First-principles data

r²SCAN gives a neutral zinc vacancy defect (VZn) in tetragonal intermetallic YRuZn2 (I4/mmm) (32-atom supercell, referenced to the pure elements) a defect formation enthalpy ΔH_f of 0.79 eV.
HSE12s predicts that a tetragonal Cs2OsCl5Br(100) slab (I4mm) (thickness t = 14.6 Å) has an ionization potential of 6.51 eV.
rev-vdW-DF2 gives Zr4NbC5 (R-3m) an electronic density of states near the Fermi level (within about 0.4 eV) of 0.235 states/eV per atom.
rVV10 gives a sheet of Bi3InSb2Te9 (Cm) (1 layer) (remark: doubtful) an ionization potential of 5.37 eV.
r²SCAN gives triclinic CoPd2Ge7Sb (P1) a D_calc of 7.431 g/cm^3, a mean distance to the closest neighbouring atom of 2.407 Å, a unit-cell edge length a of 4.870 Å, a cell length b of 5.970 Å, a unit cell dimension c of 7.587 Å and a mean nearest-neighbor distance d_NN(Sb) of 2.479 Å.
BEEF-vdW predicts that neutral antisite germanium on the rhodium sublattice (GeRh) in tetragonal SrRhGe3 (strontium rhodium germanide) (I4mm) (25-atom host supercell) has an electronic density of states near the Fermi level (within about 0.4 eV) of 0.343 states/eV per atom.
r²SCAN gives substitutional antimony on the mercury site (SbHg) in orthorhombic Cd3HgS2Te2 (Amm2) (1 of 4 replaced) a computed largest energy gap near the Fermi level of 0.946 eV and a computed HOMO-LUMO energy gap ΔE_HL of 0.000 eV.
PET-OMat-S (machine-learned potential) gives an orthorhombic intermetallic V2RhPt3(110) slab (Pmm2) (thickness t = 8.7 Å) a surface energy σ of 1.93 J/m^2.